Calculations on Li6SiWO8 [Pm] with AM05 yield a calculated energy band gap of 3.29 eV.